We ran DFT-PBEsol on the (1 1 1) AuCu3-type Sn3Y surface (space group Pm-3m) (10.7 Å thick) and found that its surface energy γ is 0.54 J m⁻².
When the (11-20) surface of WTiSi2C4 (space group P3m1) (4.7 Å film) is calculated with rev-vdW-DF2 (remark: doubtful: it includes the strain energy of another functional's geometry), the surface energy γ is 2.37 J m⁻².
When the (1 0 0) intermetallic Co3PdNi3 surface (space group I4mm) (3.8 Å thick) is calculated with DFT-PBEsol, the surface energy γ is 2.56 J m⁻².
When the (1 0 0) intermetallic VMo4 surface (space group C2/m) (6.3 Å thick) is calculated with PET-OMat-S (machine-learned potential), the surface energy γ is 2.87 J m⁻².
When the (10-10) Cs3F2Cl surface (space group P-3m1) (15.2 Å thick) is calculated with SevenNet-l3i5 (machine-learned potential), the surface energy γ is 0.27 J m⁻².
When the (11-20) surface of La2Zr3Zn2 (space group R3m) (5.1 Å film) is calculated with r²SCAN+SOC (remark: doubtful: it includes the strain energy of another functional's geometry), the surface energy γ is 1.13 J m⁻².
When the (10-10) surface of CaMgSc2Zn4 (space group R-3m) (5.4 Å film) is calculated with DFT-HSE06 (remark: doubtful: it includes the strain energy of another functional's geometry), the surface energy γ is 0.91 J m⁻².
We ran DFT-HSE06 on the (11-20) surface of Y2SnC (space group R-3m) (3.6 Å film) (remark: doubtful: it includes the strain energy of another functional's geometry) and found that its surface energy γ is 1.08 J m⁻².
When the (100) surface of Hf2Ni2Au (space group P4/mbm) (3.5 Å film) is calculated with DFT-r2SCAN, the surface energy γ is 2.10 J m⁻².
We ran MEAM (force field) on the (001) surface of CoNi2 (space group Immm) (3.7 Å film) and found that its surface energy γ is 2.09 J m⁻².
We ran rev-vdW-DF2 on the (1 0 0) surface of strontium copper gallium nitride (SrCuGaN) (space group P4/nmm) (11.2 Å thick) (remark: doubtful: it includes the strain energy of another functional's geometry) and found that its surface energy γ is 1.10 J m⁻².
When the (0 1 0) Ir2Ba2BGe2 surface (space group C2/m) (8.6 Å thick) is calculated with DFT-r2SCAN, the surface energy γ is 1.13 J m⁻².
We ran r²SCAN+SOC on the (1 0 0) Sc4SbTe3 surface (space group I4/mmm) (14.5 Å thick) (remark: doubtful: it includes the strain energy of another functional's geometry) and found that its surface energy γ is 0.39 J m⁻².
When the (110) surface of V5Sb4 (space group I4/m) (6.9 Å film) is calculated with DFT-PBEsol, the surface energy γ is 0.65 J m⁻².
We ran DFT-PBEsol on the (0 1 0) ordered CdS0.75Te0.25 surface (space group Cm) (4.2 Å thick) and found that its surface energy γ is 0.27 J m⁻².
When the (001) surface of MoIr2 (space group Cmcm) (10.9 Å film) is calculated with PET-OMat-S (machine-learned potential), the surface energy γ is 2.50 J m⁻².